Computed values

PtBi2 (P31m), Pb substituting for Bi (site 1 of 3), 16.7% Pb
functional: DFT (r2SCAN)
electronic DOS in a window of about ±0.4 eV centered on the Fermi energy: 0.387 states/eV per atom